First-principles data

## gaseous Sb(vinyl)Cl2, name: dichloro(vinyl)antimony
ωB97X-D3(BJ) results
ZPVE: 1.215 eV
lowest harmonic vibrational frequency: 58 cm⁻¹
highest ν$_{harm}$: 3219 cm⁻¹

## gas-phase dissociative electron attachment e⁻ + InMe2(NMe2) → InMe(NMe2)⁻ + CH3
PBE0-D3(BJ)//ωB97X-D3(BJ) results
remark: not checked against measurements
0 K thermochemical limit for the reaction: 1.10 eV

## wz-AlN, stress-free, uniform polarization reversal through the layered hexagonal structure
HSE06 on r2SCAN+rVV10 geometries results
theoretical band gap (at the transition state): 4.67 eV

## perovskite NaTaO3, (001) film at -3% biaxial strain, space group Pna21, pseudocubic axes a ≤ b
PBEsol on r2SCAN+rVV10 geometries results
remark: not checked against measurements
average BEC of O along a: -3.06 e
average Z*$_{bb}$(O): -3.06 e
average Born effective charge of O along the c axis: -2.98 e

## the reaction H2* → 2 H* on Al/Sc-terminated Al3Sc(111) precovered with 13.8 N per nm², 1.16 nm² cell
r2SCAN+rVV10//rev-vdW-DF2 results
remark: not checked against measurements; the surface itself rearranges; the layer rearranges into a lower form than its reference; the layer is metastable
reaction energy E$_{rxn}$, non-interacting separate adsorbates: -1.91 eV

## ruthenium oxide (P4$_2$/mnm), H interstitial defect, energetically preferred site, H with 1 neighboring O
DFT (r2SCAN) results
remark: run without spin, though r2SCAN would give the crystal moments
ħω_min of the three H normal modes (frozen host): 107 meV
second-lowest of the three local vibrational mode energies of H (host atoms fixed): 129 meV
highest vibrational mode energy ħω of H (host atoms fixed): 408 meV

## clean (0001) surface of ruthenium, reaction HfCl4 → HfCl3* + Cl* at a full inhibitor layer of benzotriazole (bound by benzotriazole → C6H5N3*; 1.9 per nm²), lateral cell area: 1.57 nm²
r2SCAN+rVV10 results
remark: not checked against measurements
apparent activation energy relative to the separated reactants: -2.33 eV
energy barrier with respect to the adsorbed state: 0.28 eV
change in transition-state energy due to the inhibitor (inhibited − uninhibited, most favorable site on each): 0.49 eV
reaction energy from the separated reactants to the adsorbed products: -2.43 eV

## CH$_3$NHCH$_2$ adsorbed on the Cu (111) facet
rev-vdW-DF2 results
shortest adsorbate-to-substrate C–Cu bond distance: 2.03 angstrom
shortest adsorbate-to-substrate N–Cu bond distance: 2.06 angstrom
internal C-H bond length of the adsorbate: 1.10 angstrom
internal C-N bond length of the adsorbate: 1.48 angstrom
internal N-H bond length of the adsorbate: 1.03 angstrom

## the Σ13 (431)[-111] symmetric tilt grain boundary in bcc Mo
LAK + Landauer transport results
remark: the same calculation in r2SCAN missed its lab check
areal resistance: 0.855 fΩ m²
mean electron reflection probability: 49.3 %
area-normalized Landauer conductance: 0.5764 ×10¹⁵ S/m²

## the reaction Co(CH3C(O)CHC(CH2)O)(acac)2* → Co(acac)2* + CH3C(O)CHC(CH2)O* on Si-terminated CoSi2(111), acac: acetylacetonate
optB88-vdW//rev-vdW-DF2 results
remark: the same calculation in rev-vdW-DF2 missed its lab check; no saddle, as the path falls straight to the products; the top lies below the separated reactants or products
E$_a$ along the proposed path (from the adsorbed reactant): -0.19 eV

## diamond cubic elemental silicon (Fd$\bar{3}$m), C–F defect pair (C$_{\mathrm{i}}$–F$_{\mathrm{i}}$), charge 0, spin 1/2, about Cs symmetry, nucleus: Si with 1 C at 1.85 Å and 3 Si at 2.34 to 2.46 Å, 1.85 Å from the atom with the most spin
hybrid DFT (HSE06) results
remark: sensitive to the k-mesh; the isotropic part lacks core polarization
²⁹Si Fermi contact term: 32.6 MHz
silicon-29 dipolar hyperfine coupling constant (A∥ − A$_{iso}$)/2: -0.59 MHz

## scission of COH* into CO* and H* on the (100) face of the δ phase of Ni$_2$Si terminated by Ni (axes b < a < c)
harmonic transition-state theory on RPBE//rev-vdW-DF2 results
log₁₀ of the forward rate constant k$_f$ (s⁻¹) at 200 °C: 9.0
log₁₀ of the forward rate constant k$_f$ (s⁻¹) at 300 °C: 9.7
log₁₀ of the forward rate constant k$_f$ (s⁻¹) at 400 °C: 10.2
log10 k$_b$ (s⁻¹ per site, unit coverages) at 300 °C: -7.1